With r2SCAN+rVV10, we obtain for the reaction O-H* + Mo(NMe2)4 → O-Mo(NMe2)3* + HNMe2 (Mo(NMe2)4 = tetrakis(dimethylamido)molybdenum) on Cu2O(100) with 5.6 bridging OH per nm² (a model of copper's native oxide) (1.43 nm² cell) (remark: this method missed its lab check on barriers) an activation barrier from the adsorbed state of 0.33 eV and an apparent barrier (transition state vs. separated reactants) of -0.79 eV.
Calculations on the etch step *RuBr + *Br → RuBr2(g) (the Ru is an adatom, and takes Br from the terrace) on Ru(0001) with its terrace covered by 4.0 Br per nm² (1.01 nm² surface cell) with r2SCAN+rVV10 (remark: not checked against measurements) yield a ΔE$_{rxn}$ before desorption of the products of 0.07 eV and a reaction energy to the adsorbed product in its lowest form found of -0.06 eV.
With HSE, we obtain for missing oxygen atom in amorphous In-Ga-Zn oxide with In, Ga and Zn in the atomic ratio 2:1:2 (161-atom supercell, sample 4) (remark: a learned potential made the glass; not checked against measurements; the RPA puts such levels lower in energy; corrected for the glass's own relaxation) a depth of the thermodynamic transition level ε(+2/0) below the CBM, using the most stable site for each charge of -0.25 eV.
Calculations on the point defect Si$_\text{i}$ in diamond cubic elemental silicon (Fd$\bar{3}$m) (charge -1, spin 1/2, about C2v symmetry, nucleus: Si with 4 Si at 2.36 Å, 5.37 Å from the atom with the most spin, mean of 4 alike) with HSE (remark: probably depends on the cell's size; sensitive to the k-mesh) yield a spin density integrated over the atom's Voronoi cell of 0.003 electrons and a s-orbital spin population in the atom's PAW sphere of 0.001 electrons.